Computed values

At the PW91 level, the (110) surface of orthorhombic TiNbGa2 in Pmmm (4.5 Å thin film) shows a density of states within about 0.2 eV of the Fermi level of 0.947 states/eV per atom.